MnIr4CuGa2 [P4/mmm] by GAM → ΔH$_{f}$ -0.44 eV atom⁻¹
MoPdTe$_{4}$ [Cm] by rev-vdW-DF2 → ΔH$_{f}$ -0.16 eV atom⁻¹
ZrPt$_{2}$In [P4$_{2}$/mmc] by SevenNet-0 (machine-learned potential) (remark: doubtful: it relaxed to a cell whose proportions differ from the given one's by over 8%) → ΔH$_{f}$ -0.77 eV atom⁻¹
Zr$_{2}$Ta$_{2}$NbCo [C2/m] by PET-OMat-S (machine-learned potential) → ΔH$_{f}$ -0.09 eV atom⁻¹
CdZn$_{7}$S$_{6}$Se$_{2}$ [P3m1] by r2SCAN meta-GGA → ΔH$_{f}$ -0.91 eV atom⁻¹
TiRhCu$_{2}$ [I4/mmm] by revTPSS (remark: doubtful: it includes the strain energy of another functional's geometry) → ΔH$_{f}$ -0.38 eV atom⁻¹
Pd$_{3}$Au$_{2}$Ga$_{2}$ [C2/m] by HSE06 hybrid DFT → ΔH$_{f}$ -0.51 eV atom⁻¹
LaIn$_{2}$ [P6/mmm] by r2SCAN meta-GGA → ΔH$_{f}$ -0.66 eV atom⁻¹
LuPt$_{5}$ [P6/mmm] by DFT (PBEsol) → ΔH$_{f}$ -0.59 eV atom⁻¹
Pd$_{2}$Ag$_{3}$ [R$\bar{3}$m] by RPA@r2SCAN → ΔH$_{f}$ -0.06 eV atom⁻¹
W$_{4}$Fe [I4/m] by DFT (PBEsol) → ΔH$_{f}$ 0.14 eV atom⁻¹
Ag$_{2}$InBr$_{5}$ [Cmcm] by SOGGA (remark: doubtful: it includes the strain energy of another functional's geometry) → ΔH$_{f}$ -0.62 eV atom⁻¹